Q: What does r2SCAN+rVV10 give for NbTa2Ti3Ge4 (No. 38)?
A: The mean density of states in a window of roughly ±0.4 eV centred on E_F is 0.367 states/eV per atom.